{"compound": "non-crystalline InGaZnO4", "system": "O atom (bonded to 2 In and 1 Ga; 3.53 Å from the defect) at interstitial H (charge -1; as a hydroxyl; nearest metals Ga at 2.6 Å, Zn at 2.6 Å, Zn at 2.8 Å, In at 2.9 Å and In at 3.1 Å)", "method": "HSE06 on r2SCAN geometries", "remark": "such values missed their lab check; a learned potential made the glass; metals trap two of the electrons, and in HSE06 such forms are almost never as stable as charge +1", "quadrupole coupling C_Q of ¹⁷O [MHz]": 5.78}
{"compound": "non-crystalline In2O3", "system": "O atom (bonded to 4 In at 2.09 to 2.28 Å), defect-free, quenched sample 4", "method": "r2SCAN with semicore states", "remark": "such values missed their lab check; a learned potential made the glass", "quadrupole coupling C_Q of ¹⁷O [MHz]": -0.54}